Calculated properties

| compound | space group | case | theory | remark | result |
|---|---|---|---|---|---|
| (100)-oriented Fe3Co surface | P4/nmm | 4.2 Å thick film | r2SCAN | - | N(E) within ~0.2 eV of EF 0.764 states/eV per atom; spin polarization around the Fermi energy -54.80 %; largest local magnetic moment (spin contribution) 3.244 μ_B |
| Mg2Y3Sc | P4/mmm | (101) surface, 13.9 Å film | LDA | - | N(E) within ~0.2 eV of EF 1.607 states/eV per atom |
| TaFe4Cd | F-43m | - | PBEsol+DMFT | - | maximum dynamically screened moment of a d shell in the paramagnetic state 0.986 μ_B; max. d-shell μ_inst 1.990 μ_B; QP mass enhancement 2.416 |
| Ta2TiSi2C5 | P3m1 | - | HSE06 | - | N(E) within ~0.4 eV of EF 0.207 states/eV per atom |
| Hf3ZrRh2 | P4/mmm | - | HSE06 | - | N(E) within ~0.2 eV of EF 0.571 states/eV per atom |
| (10-11)-oriented CaAg2S2 surface | P-3m1 | 9.5 Å thick film | HSE06 | - | theoretical Eg 2.12 eV |
| Rb2NiSb2 | Cmcm | - | vdW-DF3-opt1 | - | theoretical Eg 0.19 eV |
| Au2Cu2SnSb | I4mm | neutral V_Au (next to 1 Au, 4 Cu, 4 Sb and 1 Sn), 30-atom supercell | r²SCAN+SOC | - | N(E) within ~0.4 eV of EF 0.334 states/eV per atom |
| rhombohedral BaBiO3 | - | Sr_Ba, 1-in-6 replacement | r2SCAN | - | a 6.188 Å; length of lattice vector c 14.90 Å; average distance from the dopant site to its 3 nearest neighbors 2.549 Å; change in cell volume per atom -0.889 % |
| Ba3SnO | Imma | N_O, 1-in-6 replacement | r2SCAN | - | a 7.738 Å; b 10.96 Å; length of lattice vector c 7.769 Å; average distance from the dopant site to its 6 nearest neighbors 2.705 Å; change in cell volume per atom 0.674 % |
| Pd5AuIn4 | P4/mmm | neutral Pd-on-Au antisite, 40-atom cell, from the pure elements | r2SCAN | - | ΔEf 0.00 eV |
| SnGeBi4Te8 | P2/m | 2D sheet, number of layers: 1 | HSE06 | doubtful: it includes the strain energy of another functional's geometry | ΔHf -0.22 eV/atom |